Relaxed structures from a DFT study of an O vacancy near the interface of amorphous HfO2 on amorphous Al2O3

They can include metastable forms and reference structures, such as a clean host or a free molecule. Learned potentials proposed many of the starting structures, and made any amorphous part.

A periodic cell (Al52Hf40O157, charge +1, net moment 1 μB), relaxed in HSE06:
249
Lattice="11 0 0 0 11 0 0 0 23.3476" pbc="T T T"
Al 7.814 5.736 0.024
Al 3.322 7.145 0.046
O 0.776 4.511 0.145
Hf 0.075 6.55 0.265
Hf 4.694 2.259 0.433
Hf 1.211 9.509 0.352
O 2.425 0.177 0.519
O 9.68 3.069 0.497
O 3.775 5.432 0.515
O 7.212 7.301 0.568
Hf 8.166 1.848 0.794
Hf 4.549 9.976 1.005
Hf 8.12 8.966 1.072
O 1.773 7.609 1.164
O 10.105 8.252 1.151
O 4.452 7.794 1.353
O 8.617 0.003 1.455
O 7.463 4.997 1.616
O 1.006 1.948 1.677
O 6.354 9.813 1.807
Hf 5.339 5.77 1.88
O 4.405 1.11 2.001
O 5.047 3.719 1.961
O 10.195 5.637 2.015
Hf 0.084 3.776 2.161
O 0.88 9.896 2.34
O 7.059 1.752 2.607
O 3.423 9.914 2.642
Hf 2.352 0.716 2.751
O 1.631 4.414 3.08
Hf 2.911 7.978 3.081
Hf 10.667 8.38 3.161
O 8.472 9.046 3.16
O 3.896 6.246 3.329
Hf 8.442 5.271 3.354
Hf 7.411 10.893 3.368
O 9.549 3.49 3.538
O 6.592 6.464 3.507
Hf 5.301 2.614 3.677
O 1.176 7.224 3.701
O 3.499 1.804 4.143
O 9.433 6.977 4.181
O 7.099 3.962 4.34
O 1.27 0.867 4.444
O 8.979 0.579 4.485
O 4.529 4.215 4.62
Hf 2.622 5.134 4.633
Hf 7.476 7.938 4.732
O 6.377 9.756 4.722
O 3.256 8.521 4.952
O 10.775 9.18 4.989
Hf 8.397 2.517 5.063
O 6.468 1.564 5.166
Hf 10.777 0.128 5.486
O 1.913 3.503 5.594
Hf 5.729 5.561 5.631
O 7.765 6.039 5.731
O 5.792 7.594 5.885
O 1.333 6.052 6.044
Hf 4.663 9.283 6.028
O 4.186 0.264 6.124
Hf 2.638 1.625 6.105
O 10.067 5.095 6.143
Hf 10.534 7.187 6.086
O 10.296 2.094 6.198
O 8.585 8.615 6.222
O 3.822 5.878 6.448
O 1.419 0.031 6.828
O 8.121 3.18 6.922
O 4.349 2.81 7.014
Hf 0.641 4.125 7.028
Hf 5.666 1.248 7.206
O 0.922 8.215 7.309
O 9.907 10.64 7.413
O 7.741 0.831 7.524
O 6.285 5.006 7.506
Hf 8.432 5.12 7.484
Hf 2.557 6.965 7.639
Hf 7.934 9.845 7.582
O 5.894 10.127 7.697
O 3.711 8.698 7.834
O 1.61 2.424 7.862
O 9.586 6.938 7.856
Hf 9.435 1.815 8.094
O 10.076 3.824 8.438
O 1.53 5.331 8.393
Hf 0.64 9.949 8.352
Hf 4.898 4.03 8.617
O 3.891 0.816 8.736
O 6.011 2.366 8.945
O 4.144 5.89 9.303
O 10.996 0.824 9.389
O 8.386 9.262 9.38
Hf 4.289 9.932 9.417
O 8.37 5.494 9.536
Hf 2.213 1.656 9.641
O 3.21 3.495 9.708
O 2.118 10.354 9.735
O 2.252 7.31 9.909
Hf 9.407 7.354 9.858
O 10.995 8.676 9.89
O 8.894 2.203 10.014
O 5.795 8.467 10.017
Hf 2.226 5.23 10.269
Hf 9.578 4.096 10.532
O 5.826 10.953 10.463
O 0.786 3.852 10.602
O 5.617 3.989 10.807
Hf 5.537 1.906 10.894
Hf 4.537 7.151 10.853
O 10.469 6.08 11.028
Hf 7.239 9.625 11.073
O 3.632 8.963 11.212
Hf 10.16 0.9 11.298
O 3.678 1.497 11.347
Hf 1.518 8.91 11.305
O 8.355 7.886 11.496
O 1.25 1.497 11.634
O 8.215 0.309 11.768
O 3.2 5.958 11.998
O 6.12 6.51 12.035
O 10.149 2.746 12.149
O 8.231 4.467 12.065
Al 6.497 4.771 12.063
O 10.944 10.125 12.054
Al 0.844 3.228 12.261
O 6.381 2.042 12.739
Al 2.665 1.238 12.8
Al 10.703 6.338 12.767
O 1.096 7.489 12.791
Al 7.466 7.344 12.97
O 6.821 9.101 13.007
O 0.577 4.838 13.136
O 2.1 10.418 13.173
Al 8.056 1.32 13.339
O 2.186 2.973 13.447
O 9.039 6.392 13.596
Al 2.701 6.667 13.567
O 9.775 0.708 13.678
O 4.099 0.686 13.842
Al 0.281 10.607 13.794
O 6.556 4.6 13.855
O 3.574 8.193 13.924
Al 8.342 4.54 13.958
Al 3.528 9.967 14.23
Al 5.559 1.541 14.263
O 8.616 2.804 14.292
O 4.322 5.876 14.507
O 6.974 0.464 14.553
Al 1.48 4.243 14.643
O 6.73 7.3 14.746
Al 6.824 9.693 14.676
O 0.868 1.141 14.774
Al 10.205 2.091 14.873
O 1.882 6.02 15.04
Al 4.889 7.529 14.983
Al 5.352 4.626 15.121
O 10.832 9.606 15.191
O 5.162 9.471 15.296
O 5.141 2.853 15.39
O 10.871 3.756 15.384
O 8.246 9.143 15.585
O 8.453 5.191 15.774
Al 8.231 7.257 15.849
O 2.909 10.472 15.829
Al 2.068 0.976 15.991
O 9.669 1.18 16.305
O 10.018 7.038 16.254
Al 9.328 10.386 16.316
Al 10.27 5.165 16.441
Al 0.078 8.435 16.495
Al 2.464 6.361 16.74
O 4.239 7.381 16.67
O 5.866 4.957 16.838
Al 4.352 10.212 16.968
O 5.157 0.72 17.117
Al 5.45 2.384 17.138
O 2.326 2.116 17.177
O 7.238 2.827 17.241
O 1.624 7.912 17.207
Al 7.617 4.629 17.272
O 0.857 5.362 17.314
Al 8.48 1.63 17.505
Al 1.993 3.806 17.547
O 7.376 7.181 17.463
O 10.375 9.704 17.607
O 7.989 10.947 17.559
O 3.251 5.141 17.825
Al 5.617 7.579 17.789
O 9.607 4.428 17.945
O 5.543 9.314 18.037
O 2.943 10.17 18.255
O 4.667 3.139 18.515
Al 4.964 4.923 18.45
Al 2.125 8.682 18.714
Al 6.939 10.177 18.708
O 1.03 3.615 19.025
O 7.589 5.098 19.008
O 9.082 2.059 19.076
Al 0.023 5.14 19.122
O 5.308 6.557 19.152
Al 8.044 6.936 19.227
Al 10.703 10.404 19.204
Al 2.714 0.382 19.505
O 0.912 0.654 19.469
O 9.795 6.803 19.471
O 7.77 8.839 19.5
Al 8.772 3.82 19.572
O 0.678 9.021 19.685
O 1.145 6.286 19.949
O 3.082 7.946 19.958
O 6.714 0.392 20.054
O 2.795 1.998 20.133
Al 1.045 2.326 20.173
Al 4.044 3.204 20.295
O 5.375 4.473 20.357
O 9.489 10.84 20.367
Al 8.249 1.29 20.502
Al 0.033 7.572 20.47
O 10.159 4.272 20.587
O 3.791 10.606 20.676
O 7.784 3.021 20.825
Al 2.719 6.298 20.773
O 7.306 6.964 20.938
Al 5.76 6.097 21.004
O 2.989 4.508 21.076
Al 7.322 8.692 21.208
Al 4.041 8.829 21.202
Al 5.347 0.291 21.284
O 5.067 2.219 21.413
O 5.732 9.354 21.496
Al 6.372 3.51 21.659
O 4.354 6.973 21.719
O 0.517 2.43 21.873
Al 9.565 10.675 22.119
O 0.096 8.078 22.167
O 8.47 1.03 22.285
Al 10.382 3.887 22.36
O 6.451 5.125 22.434
O 1.972 6.341 22.418
O 8.45 9.329 22.409
O 9.472 5.558 22.754
O 3.169 8.956 22.818
Al 2.528 4.553 22.865
O 0.108 10.968 22.861
O 5.231 0.369 23.052
O 2.838 2.793 23.208
Al 1.354 1.57 23.287
O 6.61 2.738 23.302

A periodic cell (Al52Hf40O157, charge +1, net moment 1 μB), relaxed in HSE06:
249
Lattice="11 0 0 0 11 0 0 0 23.3476" pbc="T T T"
Al 7.83 5.729 0.01
Al 3.337 7.13 0.048
O 0.79 4.496 0.142
Hf 0.09 6.537 0.254
Hf 4.71 2.253 0.437
Hf 1.221 9.495 0.353
O 2.436 0.162 0.519
O 9.695 3.055 0.488
O 3.787 5.415 0.517
O 7.251 7.304 0.54
Hf 8.177 1.841 0.788
Hf 4.564 9.966 1
O 10.134 8.252 1.145
Hf 8.146 8.963 1.063
O 1.787 7.593 1.163
O 4.468 7.776 1.356
O 8.632 0.001 1.455
O 7.469 5.001 1.607
O 1.019 1.937 1.672
O 6.371 9.801 1.799
Hf 5.343 5.756 1.888
O 4.411 1.107 2.004
O 5.056 3.711 1.968
O 10.205 5.631 2.008
Hf 0.092 3.765 2.156
O 0.903 9.878 2.346
O 7.065 1.743 2.61
O 3.443 9.906 2.635
Hf 2.359 0.702 2.752
O 1.636 4.401 3.084
Hf 2.925 7.973 3.079
Hf 10.683 8.359 3.162
O 8.487 9.037 3.154
Hf 8.448 5.266 3.344
O 3.906 6.24 3.342
Hf 7.425 10.883 3.356
O 9.554 3.485 3.531
O 6.6 6.463 3.504
Hf 5.302 2.605 3.688
O 1.196 7.205 3.703
O 3.507 1.782 4.155
O 9.437 6.967 4.182
O 7.106 3.965 4.333
O 1.267 0.866 4.441
O 8.976 0.579 4.493
O 4.525 4.205 4.631
Hf 2.613 5.14 4.639
Hf 7.477 7.938 4.731
O 6.386 9.765 4.724
O 3.259 8.545 4.944
O 10.781 9.175 4.981
Hf 8.396 2.52 5.066
O 6.46 1.583 5.191
Hf 10.776 0.125 5.484
O 1.912 3.503 5.604
Hf 5.718 5.568 5.629
O 7.755 6.049 5.742
O 5.791 7.603 5.882
Hf 4.661 9.288 6.036
Hf 2.63 1.624 6.112
O 10.056 5.091 6.145
O 1.316 6.05 6.051
Hf 10.519 7.184 6.093
O 4.176 0.27 6.173
O 10.3 2.099 6.206
O 8.59 8.615 6.22
O 3.812 5.903 6.43
O 1.411 0.032 6.832
O 8.117 3.18 6.925
O 4.331 2.808 7.039
Hf 0.63 4.117 7.03
Hf 5.67 1.26 7.228
O 0.91 8.216 7.312
O 9.901 10.642 7.406
O 7.741 0.836 7.538
O 6.267 4.993 7.498
Hf 8.418 5.12 7.484
Hf 2.541 6.97 7.64
Hf 7.929 9.851 7.576
O 5.892 10.138 7.711
O 3.709 8.699 7.835
O 1.605 2.415 7.888
O 9.576 6.935 7.861
Hf 9.435 1.819 8.103
O 10.064 3.836 8.443
O 1.57 5.294 8.38
Hf 0.62 9.951 8.358
Hf 4.898 4.019 8.631
O 3.906 0.844 8.827
O 6.009 2.37 8.969
O 4.155 5.872 9.316
O 10.973 0.819 9.404
O 8.376 9.288 9.38
Hf 4.285 9.931 9.427
O 8.335 5.504 9.532
Hf 2.184 1.64 9.673
O 2.104 10.361 9.73
O 3.229 3.45 9.777
O 2.241 7.293 9.888
Hf 9.38 7.372 9.856
O 10.981 8.679 9.892
O 8.893 2.217 10.021
O 5.792 8.474 10.02
Hf 2.238 5.221 10.268
Hf 9.545 4.122 10.536
O 5.798 10.961 10.499
O 0.752 3.903 10.604
O 5.604 3.983 10.839
Hf 5.419 1.907 10.919
Hf 4.535 7.152 10.852
O 10.412 6.105 11.039
Hf 7.226 9.65 11.076
O 3.619 8.951 11.193
Hf 10.118 0.936 11.319
Hf 1.507 8.927 11.309
O 3.615 1.419 11.481
O 8.329 7.904 11.492
O 1.185 1.544 11.643
O 8.176 0.341 11.796
O 3.182 5.964 11.993
O 6.1 6.521 12.047
O 10.93 10.148 12.045
O 8.209 4.49 12.08
Al 6.474 4.783 12.082
O 10.112 2.787 12.168
Al 0.793 3.299 12.263
O 6.238 1.988 12.786
Al 10.651 6.386 12.77
O 1.067 7.509 12.778
Al 2.506 1.285 12.88
Al 7.445 7.364 12.971
O 6.804 9.117 13.003
O 2.119 10.36 13.117
O 0.507 4.893 13.152
Al 7.984 1.314 13.372
O 2.156 3.085 13.41
Al 2.658 6.665 13.55
O 8.998 6.443 13.615
O 9.753 0.707 13.689
Al 0.27 10.6 13.783
O 6.545 4.617 13.868
O 3.551 8.16 13.902
Al 8.325 4.536 13.966
O 3.795 0.884 14.188
O 8.582 2.792 14.295
Al 3.442 9.896 14.272
Al 5.459 1.539 14.356
O 4.295 5.871 14.526
O 6.899 0.458 14.576
O 0.984 1.144 14.604
Al 1.45 4.287 14.638
Al 6.797 9.681 14.68
Al 10.216 2.091 14.84
O 6.703 7.327 14.754
O 1.846 6.06 15.032
Al 4.865 7.521 14.974
Al 5.353 4.654 15.143
O 5.108 9.485 15.234
O 10.817 9.605 15.177
O 5.145 2.91 15.424
O 10.855 3.751 15.368
O 8.236 9.152 15.574
Al 2.406 1.052 15.687
O 8.453 5.189 15.769
Al 8.24 7.262 15.828
O 2.813 10.338 15.869
O 10.026 7.04 16.239
O 9.705 1.181 16.283
Al 9.344 10.387 16.294
Al 10.267 5.167 16.432
Al 0.09 8.44 16.488
Al 2.452 6.354 16.733
O 4.245 7.414 16.671
O 5.062 0.731 16.943
O 5.884 4.993 16.851
O 2.407 2.151 16.968
Al 4.312 10.173 16.958
Al 5.441 2.374 17.137
O 7.236 2.818 17.241
O 1.623 7.899 17.218
Al 7.624 4.624 17.273
O 0.858 5.356 17.3
Al 8.511 1.642 17.482
Al 2.021 3.778 17.475
O 7.402 7.187 17.458
O 7.996 10.966 17.539
O 10.363 9.689 17.6
O 3.262 5.133 17.799
Al 5.642 7.582 17.776
O 9.613 4.413 17.931
O 5.586 9.334 17.99
O 2.995 10.136 18.299
Al 4.968 4.927 18.446
O 4.682 3.132 18.515
Al 2.139 8.664 18.718
Al 6.984 10.164 18.699
O 1.061 3.573 18.963
O 7.607 5.095 19.009
O 9.094 2.058 19.064
Al 0.062 5.109 19.092
O 5.32 6.566 19.146
Al 8.066 6.929 19.218
Al 10.716 10.394 19.185
Al 2.721 0.347 19.53
O 0.929 0.638 19.468
O 9.812 6.786 19.462
O 7.796 8.831 19.501
Al 8.794 3.818 19.565
O 0.686 9.01 19.678
O 1.164 6.263 19.938
O 6.723 0.387 20.037
O 3.087 7.934 19.974
O 2.816 1.982 20.104
Al 1.062 2.316 20.15
Al 4.057 3.193 20.288
O 5.38 4.473 20.348
O 9.502 10.841 20.351
Al 8.261 1.289 20.488
Al 0.048 7.552 20.456
O 10.202 4.244 20.565
O 3.799 10.598 20.713
O 7.804 3.021 20.82
Al 2.732 6.283 20.773
O 7.324 6.957 20.93
Al 5.777 6.094 20.995
O 2.996 4.49 21.073
Al 7.343 8.681 21.209
Al 4.056 8.816 21.211
Al 5.366 0.281 21.286
O 5.084 2.212 21.406
O 5.751 9.345 21.494
Al 6.385 3.505 21.651
O 4.372 6.962 21.723
O 0.542 2.416 21.86
Al 9.584 10.676 22.101
O 0.112 8.055 22.157
O 8.48 1.026 22.274
Al 10.403 3.869 22.348
O 6.466 5.119 22.422
O 1.988 6.326 22.417
O 8.474 9.33 22.4
O 9.489 5.536 22.74
O 3.185 8.941 22.827
Al 2.542 4.537 22.862
O 0.123 10.955 22.856
O 5.255 0.365 23.056
O 2.855 2.778 23.205
Al 1.37 1.556 23.281
O 6.623 2.738 23.299

A periodic cell (Al52Hf40O157), relaxed in HSE06:
249
Lattice="11 0 0 0 11 0 0 0 23.3476" pbc="T T T"
Al 3.315 7.171 0.011
O 0.761 4.524 0.146
Hf 0.051 6.561 0.239
Hf 1.195 9.518 0.338
Hf 4.694 2.296 0.429
O 2.409 0.186 0.519
O 9.677 3.073 0.505
O 3.764 5.46 0.518
O 7.15 7.272 0.594
Hf 8.167 1.845 0.792
Hf 4.525 9.999 0.963
O 10.063 8.235 1.149
Hf 8.078 8.951 1.075
O 1.748 7.622 1.153
O 4.428 7.825 1.325
O 8.597 10.991 1.466
O 7.463 4.987 1.578
O 1.004 1.955 1.678
O 6.325 9.831 1.787
Hf 5.345 5.809 1.857
O 4.398 1.143 1.991
O 5.056 3.751 1.957
O 10.181 5.64 2.002
Hf 0.08 3.783 2.151
O 0.867 9.883 2.34
O 7.054 1.757 2.604
O 3.417 9.932 2.617
Hf 2.352 0.728 2.749
O 1.628 4.421 3.077
Hf 2.899 7.994 3.055
Hf 10.66 8.362 3.149
O 8.45 9.036 3.157
Hf 8.433 5.268 3.315
O 3.897 6.269 3.313
Hf 7.403 10.894 3.363
O 9.547 3.492 3.529
O 6.603 6.462 3.492
Hf 5.3 2.63 3.666
O 1.176 7.216 3.694
O 3.496 1.819 4.137
O 9.424 6.964 4.18
O 7.101 3.967 4.335
O 1.273 0.856 4.448
O 8.976 0.572 4.481
O 4.526 4.23 4.615
Hf 2.621 5.151 4.623
Hf 7.472 7.931 4.733
O 6.369 9.749 4.713
O 3.249 8.541 4.926
O 10.767 9.165 4.983
Hf 8.4 2.515 5.057
O 6.467 1.566 5.156
Hf 10.778 0.113 5.491
O 1.919 3.513 5.589
Hf 5.73 5.554 5.646
O 7.757 6.047 5.757
O 5.775 7.585 5.865
O 1.336 6.057 6.049
Hf 4.656 9.28 6.017
O 4.187 0.261 6.098
Hf 2.639 1.625 6.102
Hf 10.531 7.185 6.091
O 10.293 2.08 6.189
O 10.071 5.095 6.151
O 8.58 8.613 6.223
O 3.821 5.877 6.458
O 1.418 0.021 6.833
O 8.126 3.177 6.918
O 4.355 2.806 7.008
Hf 0.649 4.127 7.029
Hf 5.663 1.235 7.196
O 0.922 8.208 7.32
O 9.912 10.627 7.42
O 7.742 0.821 7.52
O 6.287 5.001 7.521
Hf 8.438 5.114 7.492
Hf 7.937 9.833 7.593
Hf 2.558 6.956 7.657
O 5.897 10.113 7.681
O 1.611 2.421 7.846
O 3.708 8.694 7.831
O 9.591 6.936 7.864
Hf 9.439 1.801 8.092
O 10.086 3.804 8.435
O 1.518 5.332 8.406
Hf 0.653 9.939 8.373
Hf 4.896 4.024 8.628
O 3.883 0.787 8.693
O 6.012 2.351 8.934
O 4.14 5.888 9.31
O 0.012 0.812 9.386
O 8.395 9.233 9.383
Hf 4.287 9.918 9.422
O 8.396 5.478 9.543
Hf 2.221 1.652 9.63
O 3.2 3.502 9.684
O 2.131 10.335 9.751
O 2.252 7.303 9.927
Hf 9.434 7.327 9.878
O 0.006 8.671 9.921
O 8.898 2.178 10.01
O 5.793 8.452 10.02
Hf 2.216 5.224 10.29
O 5.85 10.936 10.436
Hf 9.601 4.059 10.539
O 0.808 3.808 10.603
O 5.622 3.975 10.792
Hf 5.588 1.886 10.88
Hf 4.541 7.135 10.874
O 10.514 6.043 11.037
Hf 7.25 9.6 11.075
O 3.639 8.951 11.234
Hf 10.195 0.864 11.311
O 3.709 1.5 11.272
Hf 1.526 8.88 11.356
O 8.373 7.864 11.502
O 1.287 1.465 11.615
O 8.244 0.275 11.766
O 8.242 4.423 12.049
O 3.214 5.94 12.009
O 6.143 6.484 12.024
O 10.178 2.716 12.135
Al 6.514 4.742 12.056
O 10.981 10.113 12.098
Al 0.884 3.194 12.279
O 6.451 2.062 12.705
Al 2.735 1.2 12.75
Al 10.753 6.252 12.794
O 1.116 7.436 12.831
Al 7.484 7.313 12.977
O 6.833 9.079 13.001
O 0.648 4.766 13.163
O 2.119 10.444 13.214
Al 8.103 1.318 13.328
O 2.248 2.891 13.434
O 9.063 6.319 13.569
Al 2.732 6.582 13.63
O 4.234 0.626 13.671
O 9.812 0.725 13.672
O 6.572 4.581 13.849
Al 0.319 10.646 13.86
Al 8.36 4.532 13.967
O 3.533 8.178 13.987
Al 5.611 1.534 14.204
O 8.621 2.798 14.292
Al 3.564 9.992 14.255
O 7.008 0.46 14.527
O 4.363 5.861 14.478
O 6.743 7.289 14.738
Al 6.821 9.694 14.665
Al 1.548 4.039 14.793
O 0.843 1.178 14.88
Al 10.203 2.1 14.91
Al 4.884 7.522 15.013
Al 5.376 4.61 15.122
O 1.947 5.832 15.091
O 10.803 9.621 15.205
O 5.165 9.487 15.288
O 5.192 2.806 15.38
O 10.829 3.775 15.384
O 8.212 9.161 15.615
O 8.415 5.187 15.795
O 3.033 10.75 15.775
Al 8.197 7.284 15.882
Al 2.172 1.285 16.013
O 9.967 7.067 16.207
O 9.62 1.193 16.312
Al 9.304 10.4 16.344
Al 10.231 5.173 16.441
Al 0.038 8.445 16.501
O 4.301 7.354 16.678
Al 2.262 6.269 16.814
O 5.841 4.894 16.867
Al 4.338 10.289 16.985
Al 5.474 2.404 17.151
O 1.61 7.93 17.155
O 5.267 0.729 17.291
O 7.225 2.845 17.345
Al 7.618 4.653 17.325
O 0.712 5.511 17.355
Al 8.484 1.644 17.549
O 7.353 7.166 17.48
O 10.338 9.695 17.625
O 7.994 10.965 17.597
O 2.474 1.593 17.686
Al 2.459 3.43 17.665
Al 5.612 7.623 17.804
O 9.579 4.381 17.94
O 3.183 5.191 17.888
O 5.52 9.341 18.023
O 2.947 10.091 18.193
O 4.399 3.179 18.4
Al 4.891 4.983 18.438
Al 2.107 8.675 18.684
Al 6.869 10.244 18.699
O 1.162 3.555 18.934
Al 0.146 5.053 19.033
O 9.109 2.053 19.114
O 7.609 5.125 19.061
Al 2.685 0.529 19.229
O 5.311 6.585 19.163
Al 10.69 10.391 19.22
Al 8.006 6.969 19.262
O 0.855 0.655 19.514
O 9.727 6.873 19.507
O 7.655 8.864 19.501
Al 8.813 3.838 19.576
O 0.667 9.001 19.67
O 3.05 7.938 19.941
O 1.115 6.264 19.96
O 6.699 0.434 20.079
Al 1.002 2.323 20.184
O 2.749 1.999 20.262
O 5.35 4.448 20.258
Al 3.969 3.226 20.35
O 9.452 10.798 20.379
Al 8.257 1.287 20.519
O 10.263 4.218 20.541
Al 0.002 7.563 20.451
O 3.78 10.658 20.522
O 7.83 3.046 20.85
Al 2.691 6.323 20.772
Al 5.721 6.099 20.969
O 7.26 6.99 20.985
O 2.983 4.545 21.109
Al 3.98 8.906 21.133
Al 5.277 0.327 21.24
Al 7.247 8.726 21.207
O 5.059 2.259 21.399
O 5.664 9.389 21.526
Al 6.377 3.502 21.626
O 4.323 6.98 21.703
O 0.494 2.425 21.902
Al 9.541 10.643 22.124
O 0.065 8.085 22.16
O 8.474 1.023 22.297
Al 10.381 3.877 22.352
O 6.399 5.109 22.393
O 1.946 6.36 22.422
O 8.389 9.325 22.424
O 9.447 5.539 22.719
O 3.13 8.983 22.777
Al 2.513 4.582 22.884
O 0.072 10.957 22.878
O 5.165 0.408 23.018
O 2.833 2.822 23.225
Al 1.358 1.583 23.283
O 6.617 2.735 23.285
Al 7.778 5.734 23.32
